Relaxed structures from a DFT study of S on C's site at the Si core of the Frank partial of vacancy type in SiC (P63mc)

They can include metastable forms and reference structures, such as a clean host or a free molecule. Learned potentials proposed many of the starting structures, and made any amorphous part.

The defect in the dipole's cell (C359SSi360), relaxed in r2SCAN:
720
Lattice="15.9459 -19.0004 0.0069 16.0182 19.0004 0.1043 0 0 12.3107" pbc="T T T"
C 14.193 -6.489 0.045
C 21.252 -8.996 0.05
Si 24.799 -8.039 0.067
C 19.475 -6.549 0.061
Si 15.978 -5.93 0.059
Si 21.228 -5.872 0.065
C 16.024 -4.06 0.086
C 21.237 -4.007 0.076
C 10.707 -3.708 0.061
Si 17.786 -3.438 0.086
Si 12.546 -3.336 0.09
C 17.859 -1.566 0.106
Si 16.121 -0.933 0.126
Si 21.308 -0.908 0.088
C 16.105 0.931 0.142
C 21.201 0.915 0.129
Si 19.49 1.55 0.129
C 8.987 2.866 0.114
C 14.285 3.412 0.141
C 19.477 3.423 0.112
Si 10.731 3.748 0.143
Si 21.237 3.986 0.104
Si 16.024 4.058 0.124
C 10.689 5.607 0.109
Si 7.121 5.748 0.065
C 21.273 5.849 0.092
C 16.007 5.932 0.105
Si 12.457 6.377 0.108
Si 17.769 6.571 0.096
C 7.129 7.656 0.064
C 12.469 8.256 0.092
C 17.768 8.464 0.083
Si 10.661 8.683 0.085
Si 15.993 9.078 0.085
C 10.664 10.566 0.07
C 12.686 -1.51 0.165
Si 10.977 -0.868 0.22
Si 14.375 1.552 0.176
C 11.038 0.92 0.277
Si 9.219 1.025 0.389
Si 6.36 0.23 1.225
C 7.998 -3.319 1.408
Si 4.463 -2.306 1.427
C 4.5 -0.357 1.355
C 16.798 -16.75 1.488
C 18.625 -14.198 1.526
C 13.245 -14.032 1.519
Si 15.043 -13.483 1.525
Si 20.412 -13.517 1.55
C 15.046 -11.568 1.548
C 9.732 -11.105 1.528
Si 13.288 -10.823 1.543
C 7.946 -8.389 1.507
Si 11.514 -8.148 1.542
C 6.166 -5.676 1.482
Si 7.971 -5.226 1.466
C 2.634 -2.902 1.459
Si 0.814 0.326 1.45
C 6.353 2.286 1.481
Si 2.676 2.88 1.48
C 20.404 -11.587 1.575
Si 18.611 -10.995 1.563
C 18.598 -9.097 1.579
C 13.266 -8.931 1.556
C 23.925 -8.745 1.604
Si 16.829 -8.457 1.575
Si 22.117 -8.307 1.594
C 16.84 -6.568 1.595
C 22.113 -6.439 1.604
C 11.518 -6.266 1.556
Si 18.604 -5.938 1.603
Si 13.337 -5.832 1.586
Si 23.859 -5.715 1.606
C 18.637 -4.066 1.622
C 13.393 -3.983 1.625
C 23.829 -3.889 1.61
Si 15.177 -3.417 1.63
Si 20.383 -3.407 1.621
Si 9.816 -3.011 1.603
Si 25.502 -2.991 1.609
C 29.125 -2.937 1.599
C 20.47 -1.549 1.636
Si 24.058 -1.263 1.612
Si 18.709 -0.935 1.647
C 30.926 -0.304 1.58
S 25.302 0.499 1.585
Si 27.493 0.547 1.597
C 27.397 2.517 1.607
Si 29.222 3.044 1.607
Si 8.039 3.309 1.628
C 22.082 3.347 1.639
Si 23.866 3.777 1.617
C 8.031 5.22 1.615
C 23.933 5.632 1.618
C 18.637 5.933 1.637
Si 25.753 5.994 1.623
Si 9.778 6.099 1.64
Si 15.124 6.537 1.643
Si 20.414 6.506 1.63
C 9.798 7.984 1.626
Si 7.984 8.376 1.606
C 15.123 8.424 1.627
C 20.417 8.39 1.619
Si 23.995 8.72 1.619
Si 13.33 8.942 1.627
Si 18.656 9.076 1.62
C 13.32 10.844 1.613
C 18.643 10.975 1.608
Si 11.512 11.3 1.608
Si 22.204 11.413 1.606
Si 16.861 11.632 1.608
C 11.498 13.219 1.602
C 16.845 13.555 1.595
Si 13.225 14.083 1.599
Si 18.643 14.172 1.586
Si 14.991 16.754 1.582
C 15.269 -1.553 1.667
Si 13.543 -0.914 1.7
C 13.557 0.928 1.728
C 18.651 0.926 1.665
Si 22.141 1.483 1.666
Si 16.929 1.563 1.679
C 11.674 3.323 1.693
C 16.883 3.441 1.664
Si 13.405 3.992 1.678
Si 18.631 4.057 1.651
C 13.37 5.843 1.65
C 9.947 -1.179 1.789
Si 11.821 1.508 1.79
C 8.762 -0.07 2.038
C 7.284 -0.562 2.61
Si 7.183 -2.512 2.903
Si 3.578 0.306 2.93
C 14.064 -16.688 3.038
Si 15.894 -16.092 3.035
Si 8.847 -7.851 3.046
C 8.832 -5.951 3.022
Si 5.315 -4.949 3.014
C 5.349 -3.004 2.975
C 1.735 -0.324 2.977
C 3.595 2.239 3.009
Si 5.411 2.909 3.03
C 15.924 -14.169 3.06
Si 17.722 -13.553 3.069
Si 12.386 -13.298 3.063
C 17.721 -11.635 3.096
C 12.387 -11.385 3.078
Si 15.946 -10.968 3.091
Si 21.266 -10.884 3.122
Si 10.638 -10.571 3.068
C 15.936 -9.074 3.108
C 21.252 -8.996 3.128
C 10.601 -8.679 3.075
Si 14.178 -8.366 3.101
Si 19.471 -8.436 3.123
Si 24.799 -8.039 3.145
C 14.193 -6.489 3.122
C 19.475 -6.549 3.14
C 24.8 -6.166 3.144
Si 15.978 -5.93 3.137
Si 21.228 -5.872 3.146
Si 10.66 -5.572 3.094
Si 26.524 -5.266 3.148
C 10.707 -3.708 3.138
C 26.499 -3.325 3.148
Si 28.186 -2.344 3.141
Si 30.027 0.359 3.142
C 5.388 4.873 3.081
Si 7.121 5.748 3.142
C 7.129 7.656 3.142
C 10.664 10.567 3.148
C 21.305 10.845 3.146
C 15.976 10.982 3.15
Si 14.177 11.551 3.149
Si 19.541 11.585 3.144
C 14.152 13.493 3.14
C 19.531 13.506 3.128
Si 15.935 14.186 3.133
C 15.914 16.116 3.121
Si 17.739 16.75 3.102
C 16.024 -4.06 3.165
C 21.237 -4.007 3.159
Si 17.786 -3.438 3.166
Si 12.546 -3.336 3.168
Si 22.968 -3.34 3.169
C 17.86 -1.566 3.189
C 12.686 -1.51 3.243
C 23.107 -1.44 3.183
Si 16.121 -0.934 3.206
Si 21.308 -0.907 3.184
C 28.147 -0.273 3.156
C 16.106 0.931 3.226
C 21.206 0.915 3.199
Si 19.494 1.549 3.198
C 8.987 2.866 3.192
C 24.697 3.111 3.174
Si 26.543 3.314 3.165
C 14.286 3.412 3.22
C 19.479 3.422 3.189
Si 10.731 3.748 3.221
Si 21.24 3.982 3.178
Si 16.025 4.058 3.203
C 26.608 5.239 3.158
C 10.688 5.607 3.186
C 21.274 5.847 3.167
C 16.007 5.932 3.184
Si 23.074 6.324 3.158
Si 12.457 6.377 3.186
Si 17.769 6.571 3.175
C 23.078 8.201 3.157
C 12.469 8.256 3.169
C 17.768 8.464 3.162
Si 10.661 8.683 3.163
Si 21.322 8.953 3.156
Si 15.993 9.078 3.163
Si 10.977 -0.868 3.298
Si 14.376 1.551 3.256
C 11.038 0.92 3.355
Si 24.251 1.348 3.429
Si 9.219 1.025 3.466
Si 6.36 0.23 4.303
C 4.499 -0.357 4.434
Si 7.971 -5.225 4.543
C 7.998 -3.319 4.485
C 2.634 -2.902 4.537
Si 4.463 -2.306 4.505
Si 0.814 0.325 4.533
C 16.797 -16.751 4.567
C 18.625 -14.199 4.604
C 13.241 -14.036 4.597
Si 15.039 -13.486 4.603
Si 20.412 -13.517 4.628
C 15.046 -11.569 4.625
C 9.735 -11.099 4.605
Si 18.611 -10.996 4.641
Si 13.289 -10.821 4.62
C 13.266 -8.93 4.634
C 7.946 -8.388 4.585
Si 11.513 -8.148 4.619
C 11.518 -6.266 4.633
C 6.166 -5.675 4.559
C 6.353 2.286 4.559
Si 2.675 2.88 4.558
C 20.404 -11.587 4.652
C 18.598 -9.097 4.657
C 23.925 -8.745 4.681
Si 16.829 -8.457 4.653
Si 22.118 -8.306 4.672
C 16.84 -6.568 4.673
C 22.116 -6.438 4.682
Si 18.605 -5.938 4.681
Si 13.337 -5.832 4.663
Si 23.865 -5.715 4.687
C 18.637 -4.066 4.701
C 13.393 -3.983 4.703
C 23.844 -3.896 4.692
Si 15.177 -3.417 4.709
Si 20.384 -3.406 4.704
Si 9.816 -3.011 4.681
Si 25.493 -2.97 4.688
C 29.123 -2.936 4.68
C 15.268 -1.554 4.746
C 20.47 -1.548 4.722
Si 24.219 -1.095 4.702
Si 18.714 -0.934 4.73
C 30.93 -0.307 4.669
C 25.298 0.451 4.697
Si 27.209 0.54 4.68
C 18.669 0.928 4.746
Si 22.139 1.507 4.724
C 27.38 2.521 4.688
Si 29.201 3.029 4.687
Si 8.039 3.309 4.706
C 16.886 3.44 4.742
C 22.086 3.367 4.719
Si 23.871 3.821 4.716
Si 18.635 4.054 4.729
C 8.031 5.22 4.693
C 23.934 5.659 4.703
C 13.37 5.843 4.728
C 18.639 5.932 4.715
Si 25.758 6.003 4.702
Si 9.778 6.099 4.718
Si 15.124 6.537 4.72
Si 20.415 6.504 4.707
C 9.799 7.984 4.703
Si 7.984 8.376 4.683
C 15.123 8.424 4.705
C 20.418 8.389 4.697
Si 23.995 8.721 4.696
Si 13.33 8.942 4.705
Si 18.656 9.075 4.698
C 13.32 10.843 4.69
C 18.643 10.975 4.686
Si 11.512 11.3 4.686
Si 22.203 11.414 4.683
Si 16.861 11.632 4.686
C 11.498 13.218 4.68
C 16.845 13.555 4.674
Si 13.224 14.086 4.679
Si 18.643 14.172 4.664
Si 14.989 16.753 4.663
Si 13.543 -0.914 4.779
C 13.557 0.927 4.807
Si 16.94 1.563 4.759
C 11.674 3.323 4.771
Si 13.405 3.992 4.756
C 9.947 -1.179 4.867
Si 11.821 1.508 4.868
C 8.762 -0.07 5.116
C 7.284 -0.562 5.688
Si 7.183 -2.512 5.98
Si 3.577 0.306 6.009
C 14.055 -16.691 6.114
Si 15.885 -16.096 6.112
C 15.921 -14.171 6.137
Si 17.719 -13.555 6.147
Si 12.389 -13.294 6.14
Si 10.64 -10.569 6.147
Si 8.848 -7.85 6.123
C 8.832 -5.95 6.1
Si 5.315 -4.949 6.091
C 5.349 -3.004 6.053
C 1.734 -0.325 6.057
C 3.595 2.238 6.087
Si 5.41 2.909 6.108
C 17.721 -11.636 6.173
C 12.389 -11.382 6.156
Si 15.946 -10.968 6.169
Si 21.267 -10.884 6.199
C 15.936 -9.074 6.186
C 21.252 -8.996 6.206
C 10.601 -8.677 6.153
Si 14.177 -8.366 6.179
Si 19.473 -8.435 6.201
Si 24.8 -8.041 6.223
C 14.193 -6.488 6.2
C 19.478 -6.547 6.217
C 24.802 -6.17 6.224
Si 15.978 -5.93 6.214
Si 21.233 -5.866 6.223
Si 10.66 -5.572 6.172
Si 26.522 -5.262 6.226
C 16.024 -4.06 6.243
C 21.248 -4.002 6.235
C 10.707 -3.708 6.216
Si 17.786 -3.437 6.243
Si 12.545 -3.336 6.246
Si 22.985 -3.317 6.232
C 26.494 -3.33 6.223
Si 28.168 -2.33 6.217
C 23.147 -1.425 6.231
C 28.094 -0.27 6.205
Si 29.982 0.356 6.205
Si 24.492 1.261 6.244
C 24.713 3.104 6.234
Si 26.55 3.329 6.232
C 5.388 4.872 6.159
C 26.611 5.253 6.238
Si 7.121 5.748 6.22
C 21.275 5.849 6.248
Si 23.073 6.335 6.24
C 7.129 7.656 6.219
C 23.077 8.208 6.236
C 12.469 8.255 6.247
C 17.768 8.464 6.239
Si 10.661 8.683 6.24
Si 21.321 8.956 6.234
Si 15.993 9.078 6.241
C 10.665 10.565 6.225
C 21.305 10.847 6.224
C 15.976 10.982 6.228
Si 14.177 11.552 6.227
Si 19.54 11.585 6.222
C 14.151 13.494 6.218
C 19.531 13.506 6.205
Si 15.934 14.186 6.212
C 15.913 16.115 6.2
Si 17.737 16.75 6.181
C 17.86 -1.566 6.267
C 12.685 -1.511 6.32
Si 16.122 -0.934 6.284
Si 21.345 -0.906 6.254
C 16.109 0.93 6.303
C 21.259 0.918 6.281
Si 19.525 1.547 6.279
Si 14.378 1.551 6.334
C 8.987 2.866 6.27
C 14.287 3.412 6.297
C 19.485 3.421 6.268
Si 10.731 3.748 6.299
Si 21.244 3.982 6.261
Si 16.026 4.058 6.28
C 10.688 5.607 6.264
C 16.007 5.932 6.261
Si 12.457 6.377 6.264
Si 17.769 6.571 6.252
Si 10.976 -0.869 6.375
C 11.037 0.92 6.432
Si 9.219 1.025 6.544
Si 6.36 0.23 7.38
C 4.5 -0.357 7.511
C 16.793 -16.753 7.644
C 6.166 -5.675 7.637
Si 7.971 -5.225 7.621
C 7.998 -3.319 7.563
C 2.634 -2.903 7.614
Si 4.463 -2.307 7.582
Si 0.802 0.324 7.607
C 6.353 2.286 7.636
Si 2.673 2.879 7.635
C 18.624 -14.2 7.682
C 13.242 -14.035 7.675
Si 15.038 -13.486 7.68
Si 20.411 -13.517 7.705
C 15.046 -11.569 7.703
C 20.404 -11.588 7.73
C 9.734 -11.096 7.683
Si 18.61 -10.996 7.718
Si 13.289 -10.821 7.698
C 18.598 -9.096 7.734
C 13.266 -8.93 7.712
Si 16.829 -8.456 7.73
C 7.946 -8.385 7.663
Si 22.118 -8.306 7.75
Si 11.513 -8.147 7.698
C 11.517 -6.265 7.711
Si 13.336 -5.832 7.741
C 30.909 -0.307 7.737
C 25.327 0.442 7.73
Si 27.219 0.525 7.746
Si 18.643 14.172 7.741
Si 14.981 16.755 7.738
C 23.925 -8.747 7.759
C 16.841 -6.568 7.751
C 22.117 -6.438 7.76
Si 18.607 -5.936 7.758
Si 23.865 -5.712 7.762
C 18.641 -4.064 7.777
C 13.393 -3.983 7.78
C 23.843 -3.893 7.765
Si 15.176 -3.418 7.786
Si 20.39 -3.402 7.776
Si 9.816 -3.011 7.758
Si 25.491 -2.967 7.764
C 29.117 -2.933 7.755
C 15.267 -1.554 7.822
C 20.482 -1.544 7.791
Si 24.224 -1.087 7.76
Si 18.722 -0.935 7.802
C 18.679 0.927 7.818
Si 22.204 1.494 7.831
Si 16.946 1.563 7.833
C 27.381 2.524 7.763
Si 29.198 3.029 7.762
Si 8.039 3.309 7.784
C 11.674 3.323 7.848
C 16.887 3.44 7.818
C 22.097 3.355 7.795
Si 23.881 3.803 7.77
Si 13.405 3.992 7.833
Si 18.634 4.054 7.805
C 8.031 5.22 7.771
C 23.935 5.652 7.773
C 13.37 5.843 7.805
C 18.638 5.932 7.792
Si 25.757 6.006 7.778
Si 9.778 6.099 7.796
Si 15.124 6.537 7.798
Si 20.413 6.507 7.783
C 9.799 7.983 7.781
Si 7.984 8.375 7.761
C 15.123 8.424 7.783
C 20.417 8.391 7.774
Si 23.995 8.726 7.774
Si 13.33 8.942 7.783
Si 18.656 9.076 7.775
C 13.32 10.843 7.768
C 18.643 10.976 7.763
Si 11.512 11.301 7.763
Si 22.203 11.415 7.761
Si 16.861 11.632 7.764
C 11.498 13.219 7.757
C 16.845 13.554 7.751
Si 13.221 14.089 7.755
C 9.947 -1.179 7.944
Si 13.542 -0.914 7.855
C 13.557 0.927 7.883
Si 11.821 1.508 7.945
C 8.762 -0.07 8.194
C 7.284 -0.562 8.765
C 5.349 -3.004 9.131
Si 7.183 -2.512 9.058
C 1.733 -0.325 9.129
Si 3.577 0.306 9.084
C 14.053 -16.691 9.192
Si 15.884 -16.096 9.189
C 15.921 -14.172 9.215
Si 17.719 -13.555 9.224
Si 12.387 -13.296 9.216
C 12.388 -11.383 9.233
Si 15.945 -10.969 9.246
Si 10.639 -10.569 9.225
C 10.601 -8.678 9.231
Si 8.848 -7.85 9.202
C 8.832 -5.951 9.178
Si 10.66 -5.572 9.25
Si 5.315 -4.949 9.169
Si 24.478 1.263 9.189
C 3.594 2.238 9.164
Si 5.41 2.909 9.185
C 5.388 4.872 9.236
C 17.72 -11.636 9.251
Si 21.267 -10.884 9.277
C 15.936 -9.074 9.263
C 21.252 -8.996 9.283
Si 14.177 -8.366 9.257
Si 19.473 -8.435 9.278
Si 24.8 -8.041 9.3
C 14.193 -6.488 9.278
C 19.478 -6.547 9.295
C 24.802 -6.17 9.3
Si 15.978 -5.93 9.291
Si 21.233 -5.866 9.299
Si 26.522 -5.263 9.302
C 16.024 -4.06 9.319
C 21.247 -4.002 9.311
C 10.707 -3.708 9.294
Si 17.786 -3.437 9.318
Si 12.545 -3.336 9.323
Si 22.985 -3.317 9.3
C 26.494 -3.33 9.302
Si 28.166 -2.33 9.294
C 17.86 -1.565 9.338
C 23.145 -1.425 9.301
Si 21.343 -0.907 9.33
C 28.088 -0.27 9.29
Si 29.979 0.356 9.28
C 8.987 2.866 9.347
C 24.708 3.101 9.297
Si 26.547 3.327 9.3
C 19.482 3.422 9.343
Si 21.241 3.986 9.326
C 26.608 5.25 9.315
C 10.688 5.607 9.342
Si 7.121 5.748 9.298
C 16.007 5.932 9.338
C 21.274 5.851 9.321
Si 23.072 6.334 9.309
Si 12.457 6.377 9.341
Si 17.769 6.571 9.329
C 7.129 7.656 9.297
C 23.077 8.208 9.311
C 12.469 8.255 9.325
C 17.768 8.464 9.316
Si 10.661 8.683 9.318
Si 21.321 8.956 9.311
Si 15.993 9.078 9.318
C 10.665 10.565 9.303
C 21.305 10.847 9.301
C 15.976 10.982 9.305
Si 14.177 11.552 9.304
Si 19.54 11.585 9.299
C 14.151 13.494 9.294
C 19.531 13.506 9.283
Si 15.934 14.186 9.288
C 15.912 16.115 9.274
Si 17.737 16.75 9.256
C 12.685 -1.511 9.398
Si 16.122 -0.934 9.358
C 16.109 0.931 9.375
C 21.248 0.919 9.359
Si 19.518 1.549 9.356
Si 14.378 1.551 9.408
C 14.286 3.412 9.374
Si 10.731 3.748 9.376
Si 16.025 4.058 9.357
Si 10.976 -0.869 9.453
C 11.037 0.92 9.51
Si 9.219 1.025 9.622
Si 6.36 0.23 10.458
C 7.998 -3.319 10.641
C 4.499 -0.357 10.588
C 16.796 -16.752 10.719
C 7.946 -8.388 10.741
C 6.166 -5.676 10.715
Si 7.971 -5.225 10.699
C 2.634 -2.903 10.691
Si 4.463 -2.306 10.66
Si 0.812 0.325 10.679
C 6.353 2.286 10.714
Si 2.675 2.88 10.712
C 18.625 -14.199 10.759
C 13.24 -14.038 10.752
Si 15.038 -13.487 10.758
Si 20.412 -13.517 10.783
C 15.045 -11.569 10.781
C 20.404 -11.587 10.807
C 9.734 -11.1 10.762
Si 18.61 -10.996 10.795
Si 13.288 -10.822 10.776
C 18.598 -9.097 10.811
C 13.266 -8.931 10.79
C 23.925 -8.745 10.837
Si 16.829 -8.457 10.807
Si 22.118 -8.306 10.827
Si 11.513 -8.148 10.776
C 16.84 -6.568 10.828
C 22.116 -6.438 10.837
C 11.518 -6.266 10.789
Si 18.605 -5.938 10.834
Si 13.336 -5.832 10.819
Si 23.865 -5.715 10.836
C 23.843 -3.895 10.838
Si 20.383 -3.406 10.848
Si 9.816 -3.011 10.836
Si 25.492 -2.971 10.84
C 29.121 -2.936 10.83
Si 24.216 -1.099 10.821
C 30.927 -0.307 10.805
C 25.275 0.456 10.768
Si 27.198 0.541 10.813
C 27.376 2.519 10.836
Si 29.199 3.028 10.836
Si 23.866 3.818 10.826
C 8.031 5.22 10.848
C 23.932 5.657 10.844
Si 7.984 8.376 10.838
C 13.32 10.843 10.845
C 18.643 10.975 10.841
Si 11.512 11.3 10.841
Si 22.203 11.414 10.839
Si 16.861 11.632 10.841
C 11.498 13.218 10.834
C 16.845 13.555 10.828
Si 13.223 14.086 10.831
Si 18.643 14.172 10.819
Si 14.987 16.753 10.813
C 18.637 -4.066 10.853
C 13.393 -3.983 10.858
Si 15.177 -3.417 10.863
C 15.268 -1.554 10.898
C 20.468 -1.548 10.861
Si 13.543 -0.914 10.932
Si 18.712 -0.934 10.876
C 18.665 0.929 10.893
Si 22.104 1.517 10.919
Si 16.937 1.563 10.909
Si 8.039 3.309 10.861
C 11.674 3.323 10.925
C 16.885 3.441 10.896
C 22.078 3.372 10.87
Si 13.405 3.992 10.91
Si 18.633 4.055 10.882
C 13.37 5.843 10.883
C 18.638 5.932 10.869
Si 25.757 6.001 10.855
Si 9.778 6.099 10.873
Si 15.124 6.537 10.875
Si 20.415 6.505 10.861
C 9.799 7.984 10.859
C 15.123 8.424 10.86
C 20.418 8.389 10.852
Si 23.995 8.721 10.853
Si 13.33 8.942 10.86
Si 18.656 9.076 10.853
C 9.947 -1.179 11.022
C 13.557 0.928 10.959
Si 11.821 1.508 11.022
C 8.762 -0.07 11.272
C 7.284 -0.562 11.843
Si 24.253 1.35 12.048
Si 7.183 -2.512 12.136
Si 5.315 -4.949 12.247
C 5.349 -3.004 12.208
C 1.734 -0.324 12.208
Si 3.578 0.306 12.162
C 3.595 2.238 12.241
C 14.062 -16.688 12.267
Si 15.893 -16.093 12.265
C 15.923 -14.17 12.292
Si 17.721 -13.553 12.302
Si 12.385 -13.299 12.294
C 17.721 -11.636 12.328
C 12.386 -11.386 12.311
Si 15.946 -10.968 12.323
Si 10.638 -10.571 12.303
C 15.936 -9.074 12.34
C 10.601 -8.68 12.309
Si 14.178 -8.366 12.334
Si 8.847 -7.851 12.279
C 8.832 -5.951 12.256
Si 10.66 -5.572 12.327
C 28.137 -0.272 12.34
Si 30.023 0.359 12.341
Si 5.411 2.909 12.263
C 5.388 4.873 12.314
Si 17.739 16.75 12.334
Si 21.266 -10.884 12.354
Si 19.471 -8.436 12.356
C 24.799 -6.166 12.379
Si 26.523 -5.266 12.379
Si 22.968 -3.34 12.364
C 26.497 -3.325 12.378
Si 28.184 -2.344 12.369
C 23.107 -1.438 12.354
C 24.692 3.106 12.358
Si 26.54 3.312 12.368
C 26.606 5.236 12.395
Si 23.073 6.324 12.393
C 23.078 8.201 12.391
Si 21.322 8.953 12.389
C 21.305 10.845 12.379
C 15.976 10.982 12.383
Si 14.177 11.551 12.382
Si 19.54 11.584 12.377
C 14.152 13.493 12.371
C 19.531 13.506 12.361
Si 15.935 14.186 12.366
C 15.914 16.116 12.352
